Computed values

1. Al2ScLaO6 [Imm2, orthorhombic]: GGA-PBEsol average electron effective mass 1.55 m₀
2. ZrTiO4 [P-4m2], at 5 GPa: rSCAN (remark: doubtful) average electron effective mass 1.11 m₀
3. vanadium pentoxide (V2O5) [P-1, triclinic], +2% biaxial strain parallel to (100): PBE+D3(BJ) average electron effective mass 3.47 m₀
4. NbKS3 [R3m, rhombohedral]: GGA-PBE (remark: doubtful: the gap is so narrow that the bands may be inverted) average electron effective mass 0.43 m₀
5. GeSi2O6 [C2, monoclinic], +2.4% (001) biaxial strain, out-of-plane dimension fixed: GGA-PBEsol average electron effective mass 0.54 m₀
6. ordered GeS0.75Se1.25 [C2, monoclinic], +2% biaxial strain parallel to (001): r2SCAN meta-GGA (remark: doubtful) average electron effective mass 1.01 m₀
7. NbVTa2O10 [Amm2, orthorhombic]: GGA-PBE (remark: doubtful) average electron effective mass 1.24 m₀
8. ZrHfGe2S8 [P2, monoclinic]: GGA-PBEsol (remark: doubtful: it relaxed to a cell whose proportions differ from the given one's by over 8%) average electron effective mass 0.40 m₀
9. beta-NaFeO2-type magnesium silicon nitride, +2% biaxial strain parallel to (010): PBE+D3 average electron effective mass 0.34 m₀
10. Mo2AlCuO8 [P2, monoclinic]: GGA-PBE (remark: doubtful) average electron effective mass 2.29 m₀
11. Zn5Sn2MgTe8 [P3m1, trigonal]: GGA-PBE average electron effective mass 0.64 m₀
12. antimony selenide (Sb2Se3) [Pnma, orthorhombic], uniaxial strain ∥ [001]: -1%: PBE+D3(BJ) (remark: doubtful: the k-points may have missed a band edge, or a crossing of bands) average electron effective mass 0.22 m₀ [measured: unstrained Sb2Se3 (Pnma): electron mass = 2.2 m_e]